Calculations on NaScS2 in P-3m1, no. 164 with PET-OMat-S+D3(BJ) (machine-learned potential) yield a bulk modulus of 57 GPa. Calculations on Rb4PbP2 in R-3m, no. 166 with hybrid DFT (HSE06) yield a density of states within about 0.2 eV of the Fermi level of 0.870 states/eV per atom, a shear modulus (Hill average) of 5.94 GPa, a Young's modulus (Hill average) of 15.09 GPa, an elastic constant C11 of 21.31 GPa, an elastic constant C12 of 8.27 GPa and an elastic constant C13 of 5.30 GPa.